Computed values

1. RhPdNi2Ge2 in P4mm, No. 99: r2SCAN+rVV10 formation energy -0.45 eV atom⁻¹
2. Ta4Se3S5 in Cm, No. 8: vdW-DF2 (remark: doubtful: it includes the strain energy of another functional's geometry) formation energy -1.06 eV atom⁻¹
3. Cu2Ta3 in P-3m1, No. 164: DFT (PBEsol) formation energy 0.47 eV atom⁻¹
4. GeSe2O8 in C2/m: DFT-LDA formation energy -0.78 eV atom⁻¹
5. TiS2 in Pca21, No. 29: HSE06 hybrid DFT (remark: doubtful: it includes the strain energy of another functional's geometry) formation energy -1.21 eV atom⁻¹ [experiment: TiS2 (α, P-3m1): formation enthalpy = -97.3 kcal/mol, or -1.41 eV/atom (298 K)]
6. Zn6SeTe5 in R3, No. 146: r2SCAN+D3(BJ) (remark: doubtful: it includes the strain energy of another functional's geometry) formation energy -0.56 eV atom⁻¹
7. HfAsN in P4/nmm: TM formation energy -1.16 eV atom⁻¹
8. thortveitite-type Sc2Ge2O7 in C2/m: MACE-MPA-0 (machine-learned potential) formation energy -2.71 eV atom⁻¹
9. Ca2LaTaO6 in R-3, No. 148: r2SCAN meta-GGA formation energy -3.36 eV atom⁻¹
10. Pb3Zn2STe4 in Cm, No. 8: r2SCAN+SOC (remark: doubtful: it includes the strain energy of another functional's geometry) formation energy -0.38 eV atom⁻¹
11. TaNi2P2 in P-3m1, No. 164: r2SCAN+rVV10 formation energy -0.69 eV atom⁻¹
12. AgZn2AlS4 in I-42m, No. 121: DFT (PBEsol) formation energy -0.79 eV atom⁻¹